First-principles data

According to r2SCAN+rVV10, a single W adatom on one layer of pseudomorphic Mo on W(110) (remark: this method missed its lab check on metal adatoms; the added element's arrangement is assumed) has an adsorption energy from the free atom (negative if bound) of -6.464 eV. At the r²SCAN level, an In atom (neighbours O at 2.07, 2.10, 2.11, 2.14 and 2.23 Å; nearest metal Ga at 2.93 Å; 2.28 Å from the defect) at an O vacancy (charge +1; the missing O was bonded to 3 In; nearest metals In at 2.1 Å, In at 2.2 Å, In at 2.3 Å, Zn at 2.9 Å and Ga at 3.4 Å) in melt-quenched amorphous InGaZnO$_{4}$ (quench rate 3 K/ps) (remark: not checked against measurements; a learned potential made the glass; this method's Ga and In couplings were 30 to 70% too small in two measured radicals; the isotropic part lacks core polarization; this form is never the stable one in HSE06) shows an isotropic ¹¹⁵In hyperfine coupling of 232 MHz, a principal ¹¹⁵In hyperfine value (smallest in size) of 219 MHz, a principal ¹¹⁵In hyperfine value (middle in size) of 221 MHz and a principal ¹¹⁵In hyperfine value (largest in size) of 257 MHz. According to r2SCAN-D4//PBE0-D3(BJ), the gas-phase reaction WHF3 → WF2 + HF (remark: not checked against measurements; the saddle lies below the separated products) has an activation enthalpy at 298 K (one step) of 273.4 kJ/mol. At the ωB97M-V//ωB97X-D3(BJ) level, the dissociative attachment process e + TaClBr → Cl + TaBr⁻ in the gas phase (remark: not checked against measurements; includes a large, rough spin-orbit shift; a ground state's spin is unsure) shows a thermochemical threshold energy at 0 K of 3.67 eV. According to PBE0-D3(BJ) on r2SCAN+rVV10 geometries, one HCl molecule in carbon-doped oxide (SiCOH) with one CH3 for every three Si (amorphous Si$_{30}$C$_{10}$O$_{55}$H$_{30}$ model) (bottleneck of one cell, d(center–nearest atom) = 1.48 Å in the unperturbed host, guest–host d$_{min}$ = 1.78 Å for H···H) (remark: not checked against measurements; the glass is a bond-switching model; the top is approximate, as no saddle converged) has a barrier to permeation (highest point of the easiest path through the glass, relative to the free gas) of -0.01 eV and a barrier to diffusion (highest point of the easiest path through the glass, relative to the lowest site) of 0.42 eV. According to r2SCAN ΔSCF on r2SCAN+rVV10 geometries, a P atom (bonded to 2 H and C) of gaseous (tert-butyl)phosphine (PH2(tBu)) (isolated gas-phase molecule) has a core-level P 2p3/2 binding energy (from the vacuum level, calibrated to one measured line) of 135.99 eV, a core-level P 2p3/2 binding-energy shift (relative to P bonded to 3 H in gaseous PH3) of -1.05 eV, an initial-state part of the P 2p3/2 shift (relative to P bonded to 3 H in gaseous PH3) of -0.37 eV and a final-state (screening) part of the P 2p3/2 shift (relative to P bonded to 3 H in gaseous PH3) of -0.68 eV. At the r2SCAN + Boltzmann transport with a constant mean free path level, Al$_{2}$Ba$_{3}$Ge$_{2}$ in No. 71 (r2SCAN-optimized geometry with lattice parameters a < b < c) (remark: this method missed its lab check; so anisotropic that a polycrystal's value can lie far from the mean) shows an apparent carrier density from the size of the mean Hall coefficient at 295 K of 1.72 ×10²² cm⁻³ and a Hall mobility at 295 K per nm of mean free path of 0.808 cm²/(V s). According to r2SCAN-D4/SMD//B3LYP-D4, the aqueous cleavage of the Si-F bond of Si(OSiH3)2(OH)-F (a cluster model of fluorinated SiO2) by water (in neat water with 3 additional explicit waters, associative route) (remark: this method missed its lab check) has a Gibbs energy barrier at 25 °C (largest rise from the reactants or any minimum reached first) of 54.8 kJ/mol and a log10 of the Eyring rate per bond in s⁻¹ (25 °C, in pure water) of 3.2. At the rev-vdW-DF2 with HSE06 band edges level, H$_{i}$ in 2H-MoS$_{2}$ in No. 194 (μ$_{i}$ = μ$_{i}$(pure element) for every species) (remark: not checked against measurements) shows a formation energy with Fermi level in mid gap of 1.36 eV and a most stable charge with Fermi level in mid gap of 1 e. At the r2SCAN+rVV10 level, one HF molecule in hydrogenated silicon nitride glass (SiN:H, H atomic fraction 20%) represented by Si$_{44}$N$_{62}$H$_{26}$ (at the top of the barrier for crossing a ring of 8 Si and 8 N at one periodic cell's bottleneck, centred 1.42 Å from the nearest atom of the undisturbed structure, closest gas–glass contact H–N 1.31 Å) (remark: the glass is a bond-switching model; for the intact gas, which may also react with the glass; one of the path's saddles is unconfirmed, so the barrier may be too low) shows a Bader charge of the molecule of -0.15 e, a bond length in the molecule of 1.058 Å, a largest displacement of an atom of the glass of 1.46 Å and a strain energy of the glass of 0.55 eV. According to PBE0-D3(BJ)//ωB97X-D3(BJ), the gas-phase dissociative ionization e⁻ + TaCl2(OEt) → TaCl2 + OEt⁺ (rearranged) + 2 e⁻ (remark: not checked against measurements; a ground state's spin is unsure) has a thermochemical threshold energy at 0 K of 11.24 eV. According to r²SCAN, an O atom (bonded to 2 In and 1 Ga at 1.85 to 2.24 Å) in a-In-Ga-O (cation ratio In:Ga = 1:5) (defect-free quenched configuration #2) (remark: such values missed their lab check; a learned potential made the glass) has a quadrupole coupling C_Q of ¹⁷O of 4.75 MHz and a field-gradient asymmetry η of 0.43.